{"formula": "second intermediate in the aqueous cleavage of the Si-O bond of SiF-O at a corner of the prism Si6O9, on the edge between its two triangles, whose other corners bear H (a cluster model of SiO2) by water (helped by H3PO4)", "case": "3 further explicit waters, etchant at 1 mol/L, associative path; at this point: adduct", "xc": "ωB97M-V/SMD//B3LYP-D4", "Si-O Wiberg bond order (bond to the leaving group)": 0.62, "intrinsic atomic orbital charge on the central Si [e]": 1.91, "intrinsic atomic orbital charge on the leaving O [e]": -1.00}
{"formula": "second transition state in the aqueous cleavage of the Si-O bond of SiF3-OSi(OH)3 (a cluster model of SiO2) by water (helped by F⁻)", "case": "3 further explicit waters, etchant at 1 mol/L, associative path; at this point: Si-O forms", "xc": "ωB97M-V/SMD//B3LYP-D4", "Si-O Wiberg bond order (bond to the leaving group)": 0.66, "intrinsic atomic orbital charge on the central Si [e]": 2.01, "intrinsic atomic orbital charge on the leaving O [e]": -1.03, "Si-O Wiberg bond order (forming bond)": 0.04}
{"formula": "first intermediate in the aqueous cleavage of the Si-O bond of SiF3-OGa(OH)2(H2O) (a cluster model of a silicate of Ga) by HF", "case": "3 further explicit waters, etchant at 1 mol/L, associative path; at this point: adduct", "xc": "ωB97M-V/SMD//B3LYP-D4", "Si-O Wiberg bond order (bond to the leaving group)": 0.79, "intrinsic atomic orbital charge on the central Si [e]": 2.03, "intrinsic atomic orbital charge on the leaving O [e]": -1.03}
{"formula": "TS3 for Si–O bond cleavage in Si(OSiH₃)(OH)₂-OSiH₃ (SiO₂ cluster model) by aqueous HF₂⁻", "case": "6 further explicit waters, etchant at 1 mol/L, associative path; at this point: Si-O breaks", "xc": "ωB97M-V/SMD//B3LYP-D4", "Si-O Wiberg bond order (bond to the leaving group)": 0.22, "intrinsic atomic orbital charge on the central Si [e]": 1.93, "intrinsic atomic orbital charge on the leaving O [e]": -0.87}
{"formula": "the first transition state in the aqueous cleavage of the Si-O bond of Si(CH3)2(OH)-OH (a cluster model of a low-k organosilicate) by water", "case": "3 further explicit waters, in pure water, associative path; at this point: Si-O forms and 3 H transfers", "xc": "ωB97M-V/SMD//B3LYP-D4", "Si-O Wiberg bond order (bond to the leaving group)": 0.62, "intrinsic atomic orbital charge on the central Si [e]": 1.67, "intrinsic atomic orbital charge on the leaving O [e]": -0.84, "Si-O Wiberg bond order (forming bond)": 0.48}
{"formula": "the first intermediate in the aqueous cleavage of the Si-O bond of SiF3-OSiH3 (a cluster model of SiO2) by water", "case": "1 further explicit water, in pure water, associative path; at this point: adduct", "xc": "ωB97M-V/SMD//B3LYP-D4", "Si-O Wiberg bond order (bond to the leaving group)": 0.71, "intrinsic atomic orbital charge on the central Si [e]": 2.04, "intrinsic atomic orbital charge on the leaving O [e]": -1.03}
{"formula": "the third transition state in the aqueous cleavage of the Si-O bond of Si(OH)F2-OSi(OH)3 (a cluster model of SiO2) by OH⁻ with N(CH3)4⁺", "case": "3 further explicit waters, etchant at 1 mol/L, its parts already together, associative path; at this point: Si-O breaks", "xc": "ωB97M-V/SMD//B3LYP-D4", "Si-O Wiberg bond order (bond to the leaving group)": 0.16, "intrinsic atomic orbital charge on the central Si [e]": 2.00, "intrinsic atomic orbital charge on the leaving O [e]": -1.04}
{"formula": "second intermediate in Si–O bond cleavage of SiF₃-OSiH₃ (SiO₂ cluster model) by H₃PO₄ in water", "case": "no further explicit waters, etchant at 1 mol/L, associative path; at this point: adduct", "xc": "ωB97M-V/SMD//B3LYP-D4", "Si-O Wiberg bond order (bond to the leaving group)": 0.41, "intrinsic atomic orbital charge on the central Si [e]": 2.06, "intrinsic atomic orbital charge on the leaving O [e]": -0.84}